We ran rev-vdW-DF2 on an ordered monolayer of the sulfonic acid C10H5F17O3S (R-SO3H → RSO3* + H*, R = 1H,1H,2H,2H-perfluorodecyl, H* on a surface anion) on bare rutile SnO2(110) (1.86 molecules per nm², 2 per cell) (remark: this kind of calculation missed its lab check; sensitive to the slab's thickness; such tilts were far too large) and found that its mean tilt of the tails from the surface normal is 65 degrees.
When an ordered monolayer of the phosphonic acid C6H7O3P (R-PO(OH)2 → RPO3H* + ½ H2, R = phenyl) on bare Pd(111) (4.36 molecules per nm², 2 per cell) is calculated with rev-vdW-DF2 (remark: this kind of calculation missed its lab check; r2SCAN+rVV10's magnetism here may be an artefact; such tilts were far too large; without spin, though the layer may be magnetic), the mean tilt of the tails from the surface normal is 10 degrees.
We ran rev-vdW-DF2 on an ordered monolayer of the carboxylic acid C12H25NO2 (R-COOH → RCOO* + ½ H2, R = 11-aminoundecyl) on clean W(110) (grafting density 4.04 molecules/nm², 2 per simulation cell) (remark: this kind of calculation missed its lab check; such tilts were far too large; a carboxylate has bent over, and binds through its carbon too) and found that its mean tilt of the tails from the surface normal is 42.5 degrees.
We ran rev-vdW-DF2 on an ordered monolayer of the sulfonic acid C12H26O3S (R-SO3H → RSO3* + H*, R = dodecyl, H* on a surface anion) on bare TiO$_{2}$(110) in the rutile structure (grafting density 5.23 molecules/nm², 2 per simulation cell) (remark: this kind of calculation missed its lab check; sensitive to the slab's thickness; such tilts were far too large; not every molecule is bonded to the surface; protons moved, so the layer isn't quite the equation's product) and found that its mean tilt of the tails from the surface normal is 23.5 degrees.
When an ordered monolayer of the amine C18H39N (R-NH2 → RNH2*, R = octadecyl) on clean Au(111) (grafting density 3.92 molecules/nm², 2 per simulation cell) is calculated with rev-vdW-DF2 (remark: this kind of calculation missed its lab check; such tilts were far too large; without the herringbone reconstruction; not every molecule is bonded to the surface), the mean tilt of the tails from the surface normal is 47.5 degrees.
We ran rev-vdW-DF2 on an ordered monolayer of the thiol C18H38S (R-SH → RS* + ½ H2, R = octadecyl) on bare WC(0001), ending in W (5.47 molecules per nm², 2 per cell) (remark: this kind of calculation missed its lab check; such tilts were far too large) and found that its mean tilt of the tails from the surface normal is 27 degrees.
We ran rev-vdW-DF2 on an ordered monolayer of the phosphonic acid C12H27O3P (R-PO(OH)2 → RPO3H* + H*, R = dodecyl, H* on a surface anion) on pristine GaN(10-10) (grafting density 4.06 molecules/nm², 2 per simulation cell) (remark: this kind of calculation missed its lab check; such tilts were far too large; protons moved, so the layer isn't quite the equation's product) and found that its mean tilt of the tails from the surface normal is 43 degrees.
When an ordered monolayer of the thiol C12H23F3S (R-SH → RS* + ½ H2, R = 12,12,12-trifluorododecyl) on pristine NiAl(110) (grafting density 3.46 molecules/nm², 2 per simulation cell) is calculated with rev-vdW-DF2 (remark: this kind of calculation missed its lab check; such tilts were far too large), the mean tilt of the tails from the surface normal is 51.5 degrees.
When an ordered monolayer of the sulfonic acid C10H5F17O3S (R-SO3H → RSO3* + H*, R = 1H,1H,2H,2H-perfluorodecyl, H* on a surface anion) on unpassivated (010) face of β-Ga$_{2}$O$_{3}$ (grafting density 2.91 molecules/nm², 2 per simulation cell) is calculated with rev-vdW-DF2 (remark: this kind of calculation missed its lab check; such tilts were far too large), the mean tilt of the tails from the surface normal is 41.5 degrees.
When an ordered monolayer of the carboxylic acid C9H18O2 (R-COOH → RCOO* + ½ H2, R = octyl) on bare RuAl(110) (5.32 molecules per nm², 2 per cell) is calculated with rev-vdW-DF2 (remark: this kind of calculation missed its lab check; r2SCAN+rVV10's magnetism here may be an artefact; such tilts were far too large), the mean tilt of the tails from the surface normal is 32 degrees.
We ran rev-vdW-DF2 on an ordered monolayer of the amine C12H27N (R-NH2 → RNH2*, R = dodecyl) on pristine (10-10) surface of wurtzite ZnO (grafting density 4.47 molecules/nm², 3 per simulation cell) (remark: this kind of calculation missed its lab check; such tilts were far too large) and found that its mean tilt of the tails from the surface normal is 39.3 degrees.
We ran rev-vdW-DF2 on an ordered monolayer of the silanetriol C11H26O4Si (O-H* + R-Si(OH)3 → O-Si(OH)2R* + H2O, R = 11-hydroxyundecyl) on 4H-SiC (0001) bearing a single OH on each uppermost Si atom (grafting density 4.88 molecules/nm², 2 per simulation cell) (remark: this kind of calculation missed its lab check; on the hexagonally stacked one of this polytype's two terraces; such tilts were far too large; the silanes aren't cross-linked) and found that its mean tilt of the tails from the surface normal is 20.5 degrees.
When an ordered monolayer of the alkene C9H10 (Si-H* + R-CH=CH2 → Si-CH2CH2R*, R = benzyl) on Si(111):H (1 H per topmost Si) (grafting density 3.13 molecules/nm², 2 per simulation cell) is calculated with rev-vdW-DF2 (remark: this kind of calculation missed its lab check; such tilts were far too large), the mean tilt of the tails from the surface normal is 65 degrees.
We ran rev-vdW-DF2 on an ordered monolayer of the thiol C18H38S (R-SH → RS* + ½ H2, R = octadecyl) on clean Ru(0001) (grafting density 4.54 molecules/nm², 2 per simulation cell) (remark: this kind of calculation missed its lab check; such tilts were far too large) and found that its mean tilt of the tails from the surface normal is 37.5 degrees.
When an ordered monolayer of the thiol C18H38S (R-SH → RS* + ½ H2, R = octadecyl) on pristine TiC(100) (grafting density 4.29 molecules/nm², 2 per simulation cell) is calculated with rev-vdW-DF2 (remark: this kind of calculation missed its lab check; such tilts were far too large), the mean tilt of the tails from the surface normal is 45 degrees.
When an ordered monolayer of the phosphonic acid C12H27O3P (R-PO(OH)2 → RPO3* + H2, R = dodecyl) on clean Rh(111) (grafting density 4.6 molecules/nm², 2 per simulation cell) is calculated with rev-vdW-DF2 (remark: this kind of calculation missed its lab check; such tilts were far too large), the mean tilt of the tails from the surface normal is 38.5 degrees.
When an ordered monolayer of the amine C12H27N (R-NH2 → RNH2*, R = dodecyl) on clean Ag(111) (grafting density 3.97 molecules/nm², 2 per simulation cell) is calculated with rev-vdW-DF2 (remark: this kind of calculation missed its lab check; such tilts were far too large), the mean tilt of the tails from the surface normal is 48 degrees.